{"formula": "Ni₃Cu₃Sn₂", "sg": "R3̄m, rhombohedral", "xc": "DFT (PBE)", "DOS within ~0.2 eV of E_F [states/eV per atom]": 0.433}
{"formula": "Nb₂WHfO₈", "sg": "C2/m, monoclinic", "xc": "DFT (r2SCAN)", "mean atomic volume [A^3/atom]": 12}
{"formula": "β-Si3N4", "sg": "P63/m", "xc": "DFT (PBEsol)", "ΔE relative to Fd3̄m [meV/atom]": -76.78}
{"formula": "NbW₂Si₆", "sg": "Fmmm, orthorhombic", "case": "-2% strain applied along the [001] axis", "xc": "CHGNet 0.3.0 (machine-learned potential)", "elastic strain energy [meV/atom]": 1.934, "stress along the uniaxial loading direction (positive for tension) [GPa]": -2.150}
{"formula": "Y₂O₃ (yttrium oxide)", "sg": "R3̄c, rhombohedral", "case": "+1.5% (0001) biaxial strain", "xc": "HSE06@PBE", "computed minimum direct band gap [eV]": 5.886, "experiment": "unstrained Y2O3 (cubic, Ia-3): band gap 5.6 eV"}
{"formula": "Sn7Si9", "sg": "R3m", "case": "-4.5% biaxial strain in the (0001) plane, other dimensions held", "xc": "SevenNet-l3i5 (machine-learned potential)", "elastic strain energy [meV/atom]": 47.54, "average in-plane stress (tensile positive) [GPa]": -7.005}
{"formula": "GeSc₂Te₄", "case": "ultrathin sheet", "xc": "DFT (PBE)", "average in-plane Young's modulus of the sheet [N/m]": 83.29}
{"formula": "HfZrSn₂Se₈", "case": "ultrathin sheet", "xc": "hybrid DFT (HSE06)", "computed electronic band gap [eV]": 1.3}
{"formula": "Co7Fe3", "sg": "P3m1", "xc": "PET-OMat-S (machine-learned potential)", "Hill shear modulus [GPa]": 72.30, "Young's modulus (Voigt–Reuss–Hill average) [GPa]": 174.4, "elastic stiffness c11 [GPa]": 233.4, "elastic stiffness c12 [GPa]": 95.31, "elastic stiffness c13 [GPa]": 20.44, "elastic stiffness c33 [GPa]": 177.9}
{"formula": "cubic perovskite SrCoO3", "sg": "Pm-3m", "case": "spins alternating (111) planes", "xc": "DFT (PBE)", "maximum local spin moment [μ_B]": 1.723, "total energy with respect to the ferromagnetically initialised solution [meV per Co atom]": 319.3, "experiment": "SrCoO3 (cubic perovskite, Pm-3m): ordered moment 2.1 μB (polycrystal, for Co, electrochemical synthesis)"}
{"formula": "SiO₂ (silica)", "sg": "C2, monoclinic", "xc": "DFT (LDA)", "computed electronic band gap [eV]": 5.6, "experiment": "SiO2 (quartz, P3121): band gap 9.0 eV (approximate)"}
{"formula": "NaAlH₄ (sodium alanate)", "sg": "I4₁/a, tetragonal", "case": "ε_biax = -4.5% in the (001) plane, all other strains zero", "xc": "PBE+D3", "elastic strain energy [meV/atom]": 10.20, "average in-plane stress (tensile positive) [GPa]": -3.207}
{"formula": "h-ZrRuP", "sg": "P-62m", "xc": "DFT (PBEsol)", "DOS within ~0.2 eV of E_F [states/eV per atom]": 0.629}
{"formula": "W2Cu", "sg": "Fm-3m", "xc": "DFT (r2SCAN)", "computed electronic band gap [eV]": 0.0}
{"formula": "B27 iron monoboride", "case": "+0.8% (001) biaxial strain", "xc": "DFT (LDA)", "computed electronic band gap [eV]": 0.0, "experiment": "unstrained FeB (Pnma): band gap 0 eV (a metal, no gap)"}
{"formula": "RbAu (rubidium auride)", "sg": "Pm3̄m, cubic", "case": "+1.5% (001) biaxial strain", "xc": "DFT (r2SCAN)", "computed minimum direct band gap [eV]": 2.172}
{"formula": "GeZrO4", "sg": "P-4m2", "xc": "DFT (r2SCAN)", "remark": "doubtful", "orientationally averaged effective hole mass (harmonic average) [m_0]": 1.570}
{"formula": "K₂TaNbO₆", "sg": "Fm3̄m, cubic", "xc": "SCAN", "remark": "doubtful", "orientationally averaged effective hole mass (harmonic average) [m_0]": 1.474}
{"formula": "SnS₂ (tin disulfide)", "case": "ultrathin sheet, in-plane strain: +0.75%, biaxial", "xc": "DFT (LDA)", "average distance from each atom to its closest neighbor [Å]": 2.556, "out-of-plane distance between the outermost atoms [Å]": 2.914, "minimum distance from Sn to its nearest neighbors [Å]": 2.556, "distance from Sn to its farthest first-shell neighbor [Å]": 2.556}
{"formula": "NbNiSi", "sg": "F-43m", "case": "-2.25% biaxial strain in the (111) plane, other dimensions held", "xc": "DFT (PBE)", "DOS within ~0.2 eV of E_F [states/eV per atom]": 0.907, "average band velocity magnitude at E_F [10⁵ m/s]": 3.208, "elastic strain energy [meV/atom]": 20.61, "average in-plane stress (tensile positive) [GPa]": -10.18}
{"formula": "Ti8CN3", "sg": "C222", "case": "at 8 GPa", "xc": "GFN1-xTB (tight binding)", "mean atomic volume [A^3/atom]": 12}
{"formula": "BiVSi₂S₂", "sg": "P4mm, tetragonal", "case": "in the ScVSi₂S₂ lattice", "xc": "revTPSS", "DOS within ~0.2 eV of E_F [states/eV per atom]": 0.520}
{"formula": "MnFe₂", "sg": "Fmmm, orthorhombic", "xc": "PET-OMat-S (machine-learned potential)", "heat of formation [eV atom⁻¹]": 0.1}
{"formula": "ReMoO₆", "sg": "Pmm2, orthorhombic", "xc": "WC", "mean atomic volume [A^3/atom]": 14}